Calculations on fcc Au(100)/cubic GeTe(100) with r2SCAN+rVV10 (remark: this method failed a lab check: work of separation) yield a work of separation of 1.46 J/m². With r2SCAN+rVV10, we obtain for orthorhombic RbO(011)/chalcopyrite CuAlTe2(110), coincidence cell 2 a work of separation of 0.272 J/m², a shortest distance across of 3.43 Å and an interface dipole of -2.32 eV. Calculations on orthorhombic RuSb2(110)/zinc-blende AlSb(110) with r2SCAN+rVV10 yield a work of separation of 0.792 J/m², a shortest distance across of 2.72 Å and an interface dipole of -0.256 eV. With r2SCAN+rVV10, we obtain for hexagonal Pm(0001)/orthorhombic CaBr2(110) (remark: this method failed a lab check: work of separation) a work of separation of 0.684 J/m². Calculations on cubic PbSe(100)/hexagonal GdInO3(10-10) with r2SCAN+rVV10 yield a work of separation of 1.20 J/m², a shortest distance across of 2.34 Å and an interface dipole of 0.873 eV. With r2SCAN+rVV10, we obtain for tetragonal InGaAs2(112) [zincblende (110)]/cubic InSb(110) a work of separation of 0.620 J/m², a shortest distance across of 2.64 Å and an interface dipole of 0.267 eV. Calculations on rhombohedral KDyS2(10-14)/cubic CdS(110) with r2SCAN+rVV10 yield a work of separation of 0.710 J/m², a shortest distance across of 2.61 Å and an interface dipole of -1.61 eV. With r2SCAN+rVV10, we obtain for D022 NbGa3(001)/hexagonal LaGa2(10-12) a work of separation of 2.02 J/m², a shortest distance across of 2.54 Å and a contact potential of 0.279 eV. With r2SCAN+rVV10, we obtain for fluorite ThO2(110)/tetragonal Ba2ZnN2(001), coincidence cell 3 a work of separation of 1.02 J/m², a shortest distance across of 2.35 Å and an interface dipole of 1.80 eV. Calculations on I4/mmm WSi2(001) on Im-3m Nb(100) with r2SCAN+rVV10 yield a work of separation of 5.19 J/m², a shortest distance across of 2.71 Å and a contact potential of 0.975 eV. Calculations on the CuZn(110)/N-terminated TaN(10−12) (tungsten carbide structure) interface with r2SCAN+rVV10 yield a work of separation of 1.74 J/m², a work of adhesion (at most twice the metal's surface energy) of 1.74 J/m², a contact angle of 85.6 degrees and a spacing of 1.49 Å. With r2SCAN+rVV10, we obtain for tetragonal TiAl(101)/L12 ScRh3(111) a work of separation of 5.00 J/m², a shortest distance across of 2.49 Å and a contact potential of 0.107 eV. With r2SCAN+rVV10, we obtain for tetragonal SnO(001)/tetragonal Ga2AsP(100) [zincblende (110)] a work of separation of 0.533 J/m², a shortest distance across of 2.72 Å and an interface dipole of -0.867 eV. Calculations on fcc Ag(111)/β-FeSi2(110), coincidence cell 2 with r2SCAN+rVV10 (remark: this method failed a lab check: work of separation) yield a work of separation of 2.29 J/m². With r2SCAN+rVV10, we obtain for rutile IrO2(110)/Chevrel-phase Mo3Te4(10-11) a work of separation of 1.16 J/m², a shortest distance across of 2.02 Å and a contact potential of 0.977 eV. Calculations on monoclinic Ir4Si5(001)/cubic TiN(100) with r2SCAN+rVV10 yield a work of separation of 2.01 J/m², a shortest distance across of 1.77 Å and a contact potential of 1.63 eV. With r2SCAN+rVV10, we obtain for δ-NbN(100)/trirutile MgSb2O6(001), coincidence cell 2 (remark: this method failed a lab check: work of separation) a work of separation of 3.37 J/m². With r2SCAN+rVV10, we obtain for monoclinic NiPS3(001)/hexagonal WSe2(0001) a work of separation of 0.329 J/m², a shortest distance across of 3.69 Å and an interface dipole of -0.0948 eV. Calculations on the Zn(0001)/CaO(001) (rock salt structure) interface with r2SCAN+rVV10 (remark: this method failed a lab check: a work of adhesion's change between two substrates) yield a work of separation of 0.760 J/m², a work of adhesion (at most twice the metal's surface energy) of 0.763 J/m² and a contact angle of 71.2 degrees. Calculations on tetragonal Cu2ZnGeS4(001)/cubic BeSe(100) with r2SCAN+rVV10 yield a work of separation of 1.57 J/m², a shortest distance across of 2.18 Å and an interface dipole of -1.28 eV. Calculations on CsCl-type TmTl(110)/trigonal SrZn2As2(0001) with r2SCAN+rVV10 (remark: this method failed a lab check: work of separation) yield a work of separation of 1.59 J/m². With r2SCAN+rVV10, we obtain for zinc-blende BeTe(110)/orthorhombic HfGeTe4(010) a work of separation of 0.287 J/m², a shortest distance across of 2.78 Å and an interface dipole of 0.566 eV. With r2SCAN+rVV10, we obtain for P-3m1 Rb2PtC2(10-10) on P-3m1 ZrS2(0001) a work of separation of 0.474 J/m², a shortest distance across of 3.16 Å and an interface dipole of -3.42 eV. Calculations on cubic CdS(111)B/rhombohedral Ga2O3(0001), coincidence cell 2 with r2SCAN+rVV10 yield a work of separation of 1.02 J/m², a shortest distance across of 2.18 Å and an interface dipole of -1.01 eV.